First-principles data

Within isotropic Eliashberg theory in PBEsol, Th2Ag2TlPb (P3m1) is found to have a superconducting temperature by isotropic Eliashberg theory of 0.1 K. Within DFT (r2SCAN), WMn2P12 (C2/c) is found to have a density of 5.10 g/cm³, an energy above competing phases of 5 meV/atom and a cohesive energy of 3.99 eV/atom. KAlS2 (I-42d) was studied in DFT (r2SCAN), where its net moment equals 0.00 μB per atom. Within r2SCAN+rVV10, ordered PbTe0.5S0.5 (R-3m) is found to have a volume of 30.0 Å³ per atom. Within r2SCAN+rVV10, Tl2HfBr6 (Fm-3m) is found to have a volume of 31.3 Å³ per atom. Within DFT (r2SCAN), BaCdGeS4 (I-4) is found to have an energy of formation of -1.18 eV per atom. ordered Rb0.5Li0.5SnP (P-3m1) was studied in optB88-vdW, where its density equals 4.04 g/cm³. Within r2SCAN+rVV10, Sr4PtSe3 (Pm-3m) is found to have a net moment of 0.00 μB per atom.